Computed values

| compound | space group | system | theory | remark | result |
|---|---|---|---|---|---|
| Re | P6<sub>3</sub>/mmc, No. 194 | free-standing [0001] NW (diameter 1 nm), periodic cell of 24 atoms, current parallel to the wire, at 300 K | PBEsol on rescaled r²SCAN geometries | not checked against measurements | ballistic conductance 10.1 G₀; Sharvin conductance per unit area 1.00 ×10¹⁵ S/m²; conductance per unit cross section relative to bulk in the ballistic limit 0.652; electrical conductivity normalized to the bulk value for the same constant relaxation time 0.411 |
| polar orthorhombic HfO<sub>2</sub> | Pca2<sub>1</sub>, No. 29 | pair made of a substitutional Al impurity at the Hf site and a substitutional Ti impurity at the Hf site, lowest-energy configuration for each charge state | DD-r²SCAN | the pair may not be bound; not checked against measurements | relaxation volume in charge state -2 with the Fermi level at the valence band maximum -0.4 Å^3; relaxation volume ΔV<sub>rel</sub> of the -2 charge state, Fermi energy at the conduction band edge -4.1 Å^3 |
| N vacancy with added Cl near the interface of Si<sub>3</sub>N<sub>4</sub> on the polar faces of Al<sub>0.25</sub>Ga<sub>0.75</sub>N | - | within amorphous Si<sub>3</sub>N<sub>4</sub>, 1.2 Å from interface 1 (Al<sub>0.25</sub>Ga<sub>0.75</sub>N (0001), metal face, against Si<sub>3</sub>N<sub>4</sub>) | r2SCAN | one site in one model; not checked against measurements | passivation reaction energy relative to Cl<sub>2</sub> molecules, with the Fermi level at Al<sub>0.25</sub>Ga<sub>0.75</sub>N midgap (negative if exothermic) -1.52 eV; ΔE<sub>pass</sub> for HCl → 1/2 H<sub>2</sub> passivation (exothermic < 0), E<sub>F</sub> at midgap of Al<sub>0.25</sub>Ga<sub>0.75</sub>N -0.55 eV |
| H transfer to the surface (CH<sub>3</sub>* → CH<sub>2</sub>* + H*) on the Al-terminated Al<sub>3</sub>Ti(110) slab with a preadsorbed C layer of 12.1 atoms nm⁻² | - | periodic surface cell of 1.4 square nanometres | optB88-vdW//rev-vdW-DF2 | the same calculation in rev-vdW-DF2 missed its lab check on clean surfaces' barriers; the layer has a lower arrangement that the search missed; the surface itself rearranges; counts from the reactant's rearranged layer; the search may have missed a lower arrangement of the layer; may include a further rebuilding of the surface | TS energy shift, covered minus clean surface, gas-referenced -0.40 eV |
| amorphous GaZnO_x (Ga/Zn = 2/1) | - | H atom (neighbours Ga at 1.56 Å (which has 3 O), Ga at 2.05 Å (3 O); nearest O at 2.45 and 2.63 Å) at an O vacancy holding one H (charge -1; as H on metal; the missing O was bonded to 3 Ga; nearest metals Ga at 1.5 Å, Ga at 1.7 Å, Ga at 2.1 Å, Zn at 3.6 Å and Ga at 3.6 Å) | LAK on r²SCAN geometries | such values missed their lab check, which had only other elements; a learned potential made the glass; metals trap two of the electrons | nuclear quadrupole coupling constant C_Q of ²H 0.087 MHz; η (EFG) 0.15 |
| CuAl<sub>2</sub> | I4/mcm, No. 140 | substitutional K impurity at the Cu site, rich limits from the elemental reference phases or the onset of spontaneous vacancy formation, neglecting secondary compound phases | PBEsol on r²SCAN geometries | not checked against measurements | K impurity formation energy in the Cu-rich limit, referenced to bulk K 5.37 eV; K impurity formation energy in the Al-rich limit, referenced to bulk K 4.84 eV |
| Co | Fm-3m | step along [011] on the (100) surface, unreconstructed, one layer high, from the vicinal (3 -1 1) surface with terraces 3.7 Å wide, for the Co atom with 10 neighbours within 2.94 Å | PBEsol | - | displacement Δz from the ideal bulk site along the outward normal of the vicinal surface 0.05 Å; mean signed deviation of bond lengths from their bulk values -0.3 %; centroid of the occupied d-projected DOS with respect to E<sub>F</sub> -2.17 eV; site-resolved magnetic moment 1.69 μ_B |
| the reaction cyclo[CH2CH2CH2CH2CH2CH2CH2CH]* → cyclo[CH2CH2CH2CH2CH2CH2CHCH]* + H* on Rh(100) | - | - | harmonic transition-state theory on r²SCAN+rVV10//rev-vdW-DF2 | the same calculation in rev-vdW-DF2 missed its lab check on barriers | 200 °C forward rate constant, log10(k/s⁻¹) 11.3; 300 °C forward rate constant, log10(k/s⁻¹) 11.6; 400 °C forward rate constant, log10(k/s⁻¹) 11.8; log10 of the reverse rate constant in s⁻¹ at 300 °C, per site at unit coverages 4.2 |